Crystal & Case & Functional & Remark & Result \\
\hline
α-cristobalite SiO2(101) with 4.9 single silanols per nm², after adding 2.5 HCl per nm² & one impact of a neutral 25 eV Ar atom, incident along the normal, on a line that passes 1.64 Å from O 0.3 Å below the top and 1.97 Å from H at the top, slab at 0 K, depths below the host's highest atom, negative above it & r2SCAN molecular dynamics & the total energy wasn't well conserved; one trajectory, not a mean & kinetic energy of the substrate at t = 427.7 fs 4.73 eV; kinetic energy of the substrate at t = 468.2 fs 4.19 eV; kinetic energy of the substrate at t = 549.2 fs 3.28 eV \\
initially clean buckled-dimer Si(100)-p(2×2) with 13.5 F atoms added per nm² & one impact of a neutral 25 eV Kr atom, incidence ⊥ surface, F 0.72 Å off the incident axis at height 1.0 Å, Si 1.81 Å off it at depth 0.2 Å, slab T = 0 K, depth from the top host atom (+ below, − above) & r2SCAN molecular dynamics & the total energy wasn't well conserved; one trajectory, not a mean & kinetic energy of the substrate at t = 583 fs 6.11 eV; kinetic energy of the substrate at t = 667 fs 4.71 eV \\
pristine monoclinic HfO$_{2}$($\bar{1}$11) & one impact of a neutral 25 eV Br atom, target at 0 K, bombarded at normal incidence, line of incidence 0.80 Å from O (1.2 Å below the surface) and 1.59 Å from Hf (1.2 Å below), depth zero at the highest host atom, negative on the vacuum side & r2SCAN molecular dynamics & one trajectory, not a mean & kinetic energy of the substrate at t = 1.2 fs 0.00 eV; kinetic energy of the substrate at t = 9.2 fs 0.01 eV; kinetic energy of the substrate at t = 17.3 fs 0.03 eV; kinetic energy of the substrate at t = 25.3 fs 0.08 eV; kinetic energy of the substrate at t = 33.5 fs 0.34 eV; kinetic energy of the substrate at t = 43.7 fs 3.26 eV \\
Si$_{3}$N$_{4}$ (amorphous, rearranged, with NH$_{2}$ and NH) & one impact of a neutral 5 eV O atom, target at 0 K, bombarded at normal incidence, line of incidence 1.12 Å from N (4.2 Å below the surface) and 0.41 Å from Si (5.2 Å below), depth zero at the highest host atom, negative on the vacuum side & r2SCAN molecular dynamics & the total energy wasn't well conserved; one trajectory, not a mean; a learned potential made the glass & kinetic energy of the substrate at t = 48.8 fs 0.25 eV; kinetic energy of the substrate at t = 56.3 fs 0.45 eV; kinetic energy of the substrate at t = 63.2 fs 1.64 eV; kinetic energy of the substrate at t = 67.4 fs 2.23 eV; kinetic energy of the substrate at t = 121.4 fs 2.75 eV; kinetic energy of the substrate at t = 193.4 fs 2.68 eV \\
initially bare W(110), after adding 14.2 O per nm² & one impact of a neutral 15 eV Ar atom, incident along the normal, aimed at a point 0.1 Å from the middle of the widest gap between the top atoms, on a line that passes 1.47 Å from O 1.2 Å above the top and 1.59 Å from O 1.2 Å above the top, slab at 0 K, depths below the host's highest atom, negative above it & r2SCAN molecular dynamics & one trajectory, not a mean & kinetic energy of the substrate at t = 64.3 fs 2.66 eV; kinetic energy of the substrate at t = 77 fs 2.71 eV; kinetic energy of the substrate at t = 88.8 fs 2.97 eV; kinetic energy of the substrate at t = 100.6 fs 4.13 eV; kinetic energy of the substrate at t = 112.3 fs 3.01 eV; kinetic energy of the substrate at t = 152.7 fs 4.26 eV \\